Computed values

Ba2Pd3AuGe4 in P-4m2 by r2SCAN -> main component V$_{zz}$ of the EFG tensor at Ba 0.80 ×10²¹ V/m², electric field gradient asymmetry η at the barium nucleus 0.63, Ba NQCC (absolute value) 4.59 MHz, max. NQR freq. (Ba) 2.44 MHz
Ag2 S3 Sb1 in Immm by r2SCAN -> g(E$_F$) 0.38 per eV per atom